First-principles data

crystal & symmetry & case & functional & remark & result & measured \\
\hline
Ni$_{2}$AgCuAl$_{6}$ & P3m1, trigonal & - & SCAN & - & density of electronic states g(E) within roughly 0.4 eV on either side of the Fermi level 0.202 states/eV per atom & - \\
Cu3In & C2/m & Al substituting for In, 1 in 8 & PET-OMAD-S (machine-learned potential) & - & substitution energy -0.8 eV & - \\
BaIn$_{2}$Te$_{4}$ & P4/nbm, tetragonal & - & PET-OMat-S (machine-learned potential) & - & formation energy from the elements -0.8 eV atom⁻¹ & - \\
YHfGe & P4/nmm, tetragonal & titanium replacing hafnium (Ti$_{Hf}$), site fraction 1/8 & optB88-vdW & - & density of electronic states g(E) within roughly 0.4 eV on either side of the Fermi level 0.813 states/eV per atom & - \\
Ca$_{8}$As$_{5}$S & I$\bar{4}$, tetragonal & neutral arsenic-site vacancy (V$_{As}$) (site 1 of 2), 28-atom supercell, referenced to the pure elements & PET-MAD-S 1.6 (machine-learned potential) & - & energy of formation 1.6 eV & - \\
Mg$_{5}$STe$_{4}$ & Imm2, orthorhombic & - & SCAN & doubtful: it includes the strain energy of another functional's geometry & formation energy from the elements -1.1 eV atom⁻¹ & - \\
IrRh$_{2}$In$_{3}$ & Cmmm, orthorhombic & (0 1 0) surface, film thickness 6.6 Å & PET-OMat-S (machine-learned potential) & - & surface energy γ 1.1 J m⁻² & - \\
NbV$_{3}$O$_{8}$ & Pm, monoclinic & - & r²SCAN & - & density 4.522 g cm⁻³; ⟨d$_{NN}$⟩ 1.885 Å; lattice parameter a 4.866 Å; cell length b 2.978 Å; lattice constant c 9.471 Å; conventional-cell β 90.48 deg & - \\
MgCu6Zn6 & P6/mmm & (10-11) surface, 11.4 Å film & BEEF-vdW & doubtful & density of electronic states g(E) within roughly 0.2 eV on either side of the Fermi level 0.335 states/eV per atom & - \\
LaTlI & P$\bar{3}$m1, trigonal & - & SevenNet-0+D3(BJ) (machine-learned potential) & - & lowest optical phonon frequency at Γ (imaginary shown as negative) 42.91 1/cm & - \\
TiTa & P4/mmm & - & HSE06 & - & calculated bandgap 0.0 eV & - \\
LaInAl & Pnma, orthorhombic & neutral indium-site vacancy (V$_{In}$), 24 atoms/cell & PBEsol & - & density of electronic states g(E) within roughly 0.4 eV on either side of the Fermi level 0.727 states/eV per atom & - \\
Pb2CdSSe2 & Imm2 & - & HSE06 & - & calculated largest E$_{g}$ near the Fermi energy 0.902 eV; calculated gap between the highest occupied and lowest unoccupied levels 0.902 eV & - \\
θ-tantalum mononitride & - & (11$\bar{2}$0) surface, film thickness 8.8 Å & SevenNet-0 (machine-learned potential) & - & surface energy γ 2.0 J m⁻² & - \\
CaNiGa$_{2}$ & Cmcm, orthorhombic & (1 1 0) surface, film thickness 11.2 Å & PBEsol & - & work function φ 4.5 eV & - \\
Sc$_{5}$Rh$_{6}$Ga & Immm, orthorhombic & (0 0 1) surface, film thickness 13.3 Å & GAM & - & work function φ 3.8 eV & - \\
AgZn$_{4}$ & C2/m, monoclinic & neutral silver-site vacancy (V$_{Ag}$), 30 atoms/cell & r²SCAN & - & average displacement of first-nearest-neighbor atoms away from the defect site -0.077 Å; largest displacement magnitude among host-lattice atoms 0.109 Å & - \\
In$_{2}$Ga$_{2}$Al$_{3}$N$_{7}$ & Cm, monoclinic & germanium replacing aluminum (Ge$_{Al}$) (site 3 of 3), site fraction 1/6 & r²SCAN & - & lattice parameter a 23.34 Å; cell length b 3.237 Å; lattice constant c 4.608 Å; mean dopant–neighbour distance over the 4 closest atoms 1.917 Å; relative change in volume per atom 1.522 % & - \\
V5Sn & Cmmm & (100) surface, 8.7 Å film & r²SCAN & - & ⟨d$_{NN}$⟩ 2.562 Å; slab thickness d between the centres of the outermost atoms 7.034 Å; shortest interatomic distance d$_{min}$ 2.504 Å & - \\
GeS$_{2}$ (germanium(IV) sulfide) & P4$_{2}$/nmc, tetragonal & - & HSE06+D3(BJ) & - & electron effective mass m* 0.24 m_0 & - \\
Mo$_{2}$PtAl$_{9}$ & R3, rhombohedral & zinc replacing aluminum (Zn$_{Al}$) (site 3 of 5), site fraction 1/36 & SOGGA & - & substitution energy 0.5 eV & - \\
BaNb4O6 & P4/mmm & Pb substituting for Nb (5-fold site), 12.5% Pb & r²SCAN & - & lattice parameter a 4.281 Å; lattice constant c 8.242 Å; mean dopant–neighbour distance over the 5 closest atoms 2.277 Å; relative change in volume per atom 4.630 % & - \\
CaTiO$_{3}$ (calcium titanium oxide) & R$\bar{3}$, rhombohedral & (10$\bar{1}$1) surface, film thickness 17.4 Å & HSE06 & - & calculated minimum direct band gap 5.038 eV & bulk CaTiO3 (orthorhombic perovskite, Pnma): smallest direct gap = 3.5 eV (Gamma-Gamma, approximate) \\
WNiSi & Pnma, orthorhombic & (0 0 1) surface, film thickness 6.9 Å & PBEsol & - & density of electronic states g(E) within roughly 0.2 eV on either side of the Fermi level 0.555 states/eV per atom & - \\
Co$_{2}$PtNi$_{2}$ & R$\bar{3}$m, rhombohedral & (10$\bar{1}$1) surface, film thickness 6.7 Å & r²SCAN & - & ⟨d$_{NN}$⟩ 2.415 Å; slab thickness d between the centres of the outermost atoms 5.715 Å; shortest interatomic distance d$_{min}$ 2.364 Å & - \\
Sc$_{2}$V$_{2}$Ge$_{2}$N & I4/mmm, tetragonal & neutral scandium-site vacancy (v$_{Sc}$), 35 atoms/cell & r²SCAN & - & density of electronic states g(E) within roughly 0.4 eV on either side of the Fermi level 0.749 states/eV per atom & - \\
CdCN2 & R-3m & Pt substituting for Cd, 1 in 16 & HSE06 & - & lattice parameter a 3.561 Å; lattice constant c 14.46 Å; mean dopant–neighbour distance over the 6 closest atoms 2.301 Å; relative change in volume per atom -0.677 % & - \\
Ta$_{4}$W & I4/m, tetragonal & (1 0 0) surface, film thickness 7.3 Å & HSE06 & - & work function φ 4.1 eV & - \\
MnAl$_{2}$ & Fddd, orthorhombic & - & PBEsol+SOC & - & net magnetization 0.3 μB/atom & - \\
GeSeTe & C2, monoclinic & neutral germanium-site vacancy (V$_{Ge}$), 36-atom supercell, referenced to the pure elements & PBEsol & - & energy of formation 1.2 eV & - \\
Ti$_{3}$V$_{2}$Al & Cmmm, orthorhombic & - & HSEsol & - & bulk modulus B 143 GPa & - \\
Bi$_{3}$InS$_{6}$ & P2$_{1}$/m, monoclinic & (0 1 0) surface, film thickness 6.0 Å & PBEsol & - & ionisation energy 5.7 eV & - \\